Simulation summary

When La3PdIn12 (P4/mmm, #123) is calculated with r2SCAN, the imaginary part of the interband dielectric function at 0.5 eV is 126, the imaginary part of the interband dielectric function at 0.75 eV is 66, the imaginary part of the interband dielectric function at 1 eV is 47, the imaginary part of the interband dielectric function at 1.25 eV is 47, the imaginary part of the interband dielectric function at 1.5 eV is 39 and the imaginary part of the interband dielectric function at 2 eV is 21.

We ran r2SCAN on ordered CaIn0.75Al0.25 (P4/mmm, #123) and found that its imaginary part of the interband dielectric function at 0.5 eV is 7.0, its imaginary part of the interband dielectric function at 0.75 eV is 7.8, its imaginary part of the interband dielectric function at 1 eV is 12, its imaginary part of the interband dielectric function at 1.25 eV is 15, its imaginary part of the interband dielectric function at 1.5 eV is 20 and its imaginary part of the interband dielectric function at 2 eV is 12.